Calculated properties

With WC, we obtain for Zr6FeBi2 (space group P-62m, no. 189) a D(E) averaged from about 0.2 eV below to about 0.2 eV above EF of 1.015 states/eV per atom.
Calculations on TmMg3 (space group Pm-3m, no. 221) with r²SCAN yield an enthalpy of formation of 0.05 eV per atom.